First-principles data

Crystal  Symmetry  Functional  Remark  ΔH_mix relative to BeMgCd2Te4 (P-42m) and BeMgCd2Se4 (P-42m) [meV per atom]
BeCd2MgSe3Te  Cm  PBEsol+D3  doubtful: it includes the strain energy of another functional's geometry  15.61